monoclinic Ca<sub>3</sub>CdO<sub>8</sub> (P2, no. 3) was studied in r2SCAN meta-GGA, where its net magnetic moment equals 0.0 μB/atom.
Within DFT (PBEsol), orthorhombic In<sub>3</sub>Rh<sub>4</sub>Ta (Pmmn, no. 59) is found to have a net magnetic moment of 0.0 μB/atom.
triclinic CrGe<sub>6</sub>In<sub>14</sub>S<sub>28</sub> (P1, no. 1) was studied in r2SCANh (remark: the magnetic order is undecided), where its net magnetic moment equals 0.1 μB/atom.
orthorhombic C<sub>3</sub>TaTiW (Cmcm, no. 63) was studied in r2SCAN meta-GGA, where its net magnetic moment equals 0.0 μB/atom.
Within r2SCAN meta-GGA, LiCu2Si (Fm-3m) is found to have a net magnetic moment of 0.0 μB/atom.
Within r2SCAN meta-GGA, orthorhombic Si<sub>6</sub>Ta<sub>2</sub>Ti (C222, no. 21) is found to have a net magnetic moment of 0.0 μB/atom.
orthorhombic GeNi<sub>2</sub>Si (Pmc2<sub>1</sub>, no. 26) was studied in r2SCAN meta-GGA, where its net magnetic moment equals 0.0 μB/atom.
orthorhombic O<sub>2</sub>Pd (Pnnm, no. 58) was studied in r2SCAN+rVV10, where its net magnetic moment equals 0.0 μB/atom.
hexagonal AlC<sub>2</sub>Ta (P6<sub>3</sub>/mmc, no. 194) was studied in r2SCAN meta-GGA, where its net magnetic moment equals 0.0 μB/atom.
cubic BiNaSTe (F-43m, no. 216) was studied in r2SCAN+rVV10, where its net magnetic moment equals 0.0 μB/atom.
Hf5CN4 (I4/m) was studied in r2SCAN meta-GGA, where its net magnetic moment equals 0.0 μB/atom.
Within r2SCAN meta-GGA, cubic Fe<sub>3</sub>Pd (Fm-3m, no. 225) is found to have a net magnetic moment of 2.3 μB/atom.
Within r2SCAN meta-GGA, triclinic N<sub>43</sub>Zr<sub>32</sub> (P-1, no. 2) (remark: the magnetic order is undecided) is found to have a net magnetic moment of 0.0 μB/atom.
triclinic La<sub>12</sub>Mo<sub>11</sub>O<sub>36</sub> (P-1, no. 2) was studied in r2SCAN+U, where its net magnetic moment equals 0.0 μB/atom.
Cd2Zn2PSe2I (Pc) was studied in r2SCAN+rVV10, where its net magnetic moment equals 0.0 μB/atom.
Within r2SCAN meta-GGA, orthorhombic BiO<sub>4</sub>Sc (Pca2<sub>1</sub>, no. 29) is found to have a net magnetic moment of 0.0 μB/atom.